{"compound": "underdense amorphous InGaZnO4 of density 5.24 g/cm³", "system": "Zn atom (bonded to 3 O at 1.86 to 1.88 Å), defect-free, quenched sample 5", "method": "DFT-r2SCAN", "remark": "such values missed their lab check; a learned potential made the glass", "QCC C_Q for Zn-67 [MHz]": 56.3, "electric-field-gradient (EFG) asymmetry η": 0.25}